First-principles data

formula	system	functional	remark	result
the reaction CF3C(O)2CHC(CF3)O* → CHC(CF3)O* + CF3C(O)O* on Rh(100)	-	RPBE//rev-vdW-DF2	-	energy barrier for the surface reaction from the adsorbed initial state 0.53 eV
the reaction SiHOC(CH3)(CHC(CH3)(O))* → acac* + SiH* on Ir(100)	acac: acetylacetonate	r²SCAN+rVV10//rev-vdW-DF2	the same calculation in rev-vdW-DF2 missed its lab check	energy barrier for the surface reaction from the adsorbed initial state 0.30 eV
the reaction SiBr4* → SiBr3* + Br* on Mo/Si-terminated tetragonal MoSi2(110)	-	RPBE//rev-vdW-DF2	the barrier may be too low, as DFT didn't follow the whole path	energy barrier for the surface reaction from the adsorbed initial state 0.30 eV; apparent activation barrier, referenced to the gas-phase reactant -0.65 eV
loss of one H atom from adsorbed CH3CCHC to the surface, forming CH2CCHC* and H*, on Al-terminated Ni2Al3(10-11)	-	r²SCAN+rVV10//rev-vdW-DF2	the same calculation in rev-vdW-DF2 missed its lab check	energy barrier for the surface reaction from the adsorbed initial state 1.15 eV
formation of CH3* and OH* from CH3OH* on molybdenum (321) precovered with C6H6 at an areal density of 1.2 × 10¹⁴ cm⁻²	supercell area of 1.67 nm²	optB88-vdW//rev-vdW-DF2	the same calculation in rev-vdW-DF2 missed its lab check on clean surfaces' barriers	energy barrier for the surface reaction from the adsorbed initial state 0.74 eV; reverse barrier height, Eb,rev, from products at infinite separation on the surface 2.99 eV
Al–N(CH3)2 bond cleavage in Al(N(CH3)2)(CH3)2* to Al(CH3)2* + N(CH3)2* on the Al-terminated (110) surface of D023-ZrAl3	-	RPBE//rev-vdW-DF2	-	energy barrier for the surface reaction from the adsorbed initial state 0.90 eV; apparent activation barrier, referenced to the gas-phase reactant 0.11 eV
CH2CHCH* → CH2CCH* + H* on Al/Rh-terminated RhAl(110) with 5.9 preadsorbed Al(CH3) per nm²	supercell area of 1.01 nm²	rev-vdW-DF2	this method missed its lab check on clean surfaces' barriers; the layer rearranges into a higher form than its reference, and a lower one may exist; an adsorbed state may be short-lived; the barrier may be far too high, as the path may not begin at the reactant's lowest pose; only an estimate, as no saddle converged	energy barrier for the surface reaction from the adsorbed initial state 1.17 eV
reaction Ru(CH2CHCHCH2)(PhEt)* → Ru(CH2CHCCH2)(PhEt)* + H* on Ru(10-15) precovered with 5.9 NH per nm²	1.69 nm² cell, PhEt: ethylbenzene	rev-vdW-DF2	this method missed its lab check on clean surfaces' barriers; the layer rearranges into a higher form than its reference, and a lower one may exist; the search may have missed a lower arrangement of the layer	energy barrier for the surface reaction from the adsorbed initial state 1.67 eV; apparent activation barrier, referenced to the gas-phase reactant -1.20 eV
Zr(CH3)2* → Zr(CH3)* + CH3* on the Si-terminated ZrSi2(021) surface (c < a < b)	-	rev-vdW-DF2	this method missed its lab check; the barrier may be too low, as DFT didn't follow the whole path	energy barrier for the surface reaction from the adsorbed initial state 0.28 eV
the reaction Ru(EtCp)2* → Ru(cyclo[C(CHCH3)CHCHCHCH])(EtCp)* + H* on Al-terminated RuAl(100) precovered with 1.9 CH3CH(CH2)CH3 per nm²	1.61 nm² cell	rev-vdW-DF2	this method missed its lab check on clean surfaces' barriers	energy barrier for the surface reaction from the adsorbed initial state 1.23 eV; ΔETS relative to the clean surface (gas-phase reference for both) -0.34 eV
SiH2Cl2* → SiH2Cl* + Cl* on Si-terminated CoSi2(111) with 9.0 Cl nm⁻² preadsorbed	supercell area of 1.12 nm²	RPBE//rev-vdW-DF2	the surface itself rearranges; the barrier may be too high, as the path starts above the reactants' lowest state; may include a further rebuilding of the surface; the reactant is unbound in this method, so this means little	energy barrier for the surface reaction from the adsorbed initial state 5.11 eV
reaction SiO* → O* + Si* on Si-terminated Mo3Si(110) precovered with 17.7 Si per nm²	supercell area of 1.35 nm²	rev-vdW-DF2	this method missed its lab check on clean surfaces' barriers; the surface itself rearranges; the barrier may be too high, as the path starts above the reactants' lowest state; the search may have missed a lower arrangement of the layer	energy barrier for the surface reaction from the adsorbed initial state 0.86 eV; reverse barrier height, Eb,rev, from products at infinite separation on the surface 1.07 eV
reaction SiC(CH3)(NCH3)2* → Me-amd* + Si* on Ni/Si-terminated NiSi(010) (axes b < a < c)	Me-amd: N,N'-dimethylacetamidinate	rev-vdW-DF2	this method missed its lab check; the surface itself rearranges; a pose that displaces a surface atom is lower	energy barrier for the surface reaction from the adsorbed initial state 0.27 eV
elementary reaction SiH2I2* → SiHI2* + H* on the Si-terminated (111) surface of C54-phase TiSi2 at a preadsorbed Cl coverage of 10.3 nm⁻²	supercell area of 1.36 nm²	RPBE//rev-vdW-DF2	the surface itself rearranges; the layer rearranges into a lower form than its reference; the layer has a lower arrangement that the search missed; counts from the reactant's rearranged layer; may include a further rebuilding of the surface; the barrier may be too low, as DFT didn't follow the whole path; the reactant is unbound in this method, so this means little	energy barrier for the surface reaction from the adsorbed initial state 2.08 eV
H2* dissociation to 2 H* on NiAl(110) (Al/Ni termination, 14.9 H/nm² precoverage)	supercell area of 0.94 nm²	RPBE//rev-vdW-DF2	DFT didn't follow the whole path	energy barrier for the surface reaction from the adsorbed initial state 0.51 eV; apparent activation barrier, referenced to the gas-phase reactant 0.46 eV
the reaction SiN(CH3)2* → N(CH3)2* + Si* on Si/Ti-terminated Ti5Si3(0001)	-	RPBE//rev-vdW-DF2	the program warned about an electronic state	energy barrier for the surface reaction from the adsorbed initial state 0.82 eV
the reaction Hf(NH2)Br2* → Hf(NH2)Br* + Br* on Hf/N-terminated HfN(100)	-	RPBE//rev-vdW-DF2	-	energy barrier for the surface reaction from the adsorbed initial state 0.19 eV
reaction Sc(Me-amd)Cp2* → Sc(cyclo[CCHCHCHCH])(Me-amd)(Cp)* + H* on Al/Sc-terminated Al3Sc(111) precovered with 6.9 H per nm²	2.03 nm² cell, Me-amd: N,N'-dimethylacetamidinate	rev-vdW-DF2	this method missed its lab check on clean surfaces' barriers; the surface itself rearranges; the search may have missed a lower arrangement of the layer	energy barrier for the surface reaction from the adsorbed initial state 1.27 eV; apparent activation barrier, referenced to the gas-phase reactant 0.34 eV
Cl loss from adsorbed CoCl2 to give CoCl* and Cl* on the Co/Si termination of CoSi(100) in the presence of preadsorbed Si (13.7 atoms nm⁻²)	supercell area of 1.17 nm²	rev-vdW-DF2	this method missed its lab check on clean surfaces' barriers; it may split as it lands; the saddle has no imaginary mode on a rigid slab	energy barrier for the surface reaction from the adsorbed initial state 0.07 eV
the reaction Si3H8* → SiH3SiH2SiH2* + H* on Ru/Si-terminated CsCl-type RuSi(110) precovered with 12.3 F per nm²	0.97 nm² cell	RPBE//rev-vdW-DF2	the surface itself rearranges; the layer rearranges into a lower form than its reference; an adsorbed state may be short-lived; it may split as it lands; the layer has a lower arrangement that the search missed; counts from the reactant's rearranged layer; may include a further rebuilding of the surface; the reactant is unbound in this method, so this means little; the top lies below the separated reactants or products	energy barrier for the surface reaction from the adsorbed initial state 0.45 eV
reaction Al(CH3CH(CH2)CH3)(acac)* → Al(acac)* + CH3CH(CH2)CH3* on Al/Cu-terminated η2-CuAl(001) (axes b < c < a)	acac: acetylacetonate	r²SCAN+rVV10//rev-vdW-DF2	the same calculation in rev-vdW-DF2 missed its lab check; the barrier may be too low, as DFT didn't follow the whole path; a much lower path may exist	energy barrier for the surface reaction from the adsorbed initial state 1.88 eV
*CH3CH2O → *CH3CHO + *H over Pt(111)	-	rev-vdW-DF2	this method missed its lab check	energy barrier for the surface reaction from the adsorbed initial state 0.18 eV
the reaction TaCp2N* → TaCp2* + N* on N-terminated ε-TaN(10-11)	-	RPBE//rev-vdW-DF2	an adsorbate's ring lies on the surface, and has nearly left its metal; the saddle has no imaginary mode on a rigid slab; the barrier may be far too high, as the path may not begin at the reactant's lowest pose	energy barrier for the surface reaction from the adsorbed initial state 1.85 eV
the reaction SiH2I2* → SiH2I* + I* on Ni-terminated δ-Ni2Si(100) (axes b < a < c) precovered with 2.9 PF3 per nm²	1.05 nm² cell	RPBE//rev-vdW-DF2	the layer rearranges into a higher form than its reference, and a lower one may exist; a pose with a barely broken bond is lower; an adsorbate has partly split; an adsorbed state may be short-lived; it may split as it lands	energy barrier for the surface reaction from the adsorbed initial state 0.33 eV